r²SCAN+rVV10 run on (Nd, Al) co-substituted perovskite CaTiO3 (6 Nd on Ca sites and 6 Al on Ti sites per 8 formula units), single SQS, unstressed, space group Pm (remark: not checked against measurements) finished: avg. bond distance for Ti = 1.931 angstrom, minimum first-shell bond length R_min of Ti = 1.891 angstrom, Ti effective coordination number = 5.9, Δr_max(Ti) from the ideal site = 0.07 angstrom, Δr_max(O) from the ideal site = 0.47 angstrom
r²SCAN+rVV10 run on rutile TiO2 supercell (16 formula units) with 1 Gd substituting for Ti and 1 F for O, lowest-energy configuration found, relaxed to zero stress, space group Cm (remark: not checked against measurements; the rutile cell can't hold a distortion that may lower it) finished: avg. bond distance for Ti = 1.948 angstrom, minimum first-shell bond length R_min of Ti = 1.788 angstrom, Ti effective coordination number = 5.7, Δr_max(Ti) from the ideal site = 0.24 angstrom, avg. bond distance for Gd = 2.210 angstrom, minimum first-shell bond length R_min of Gd = 2.163 angstrom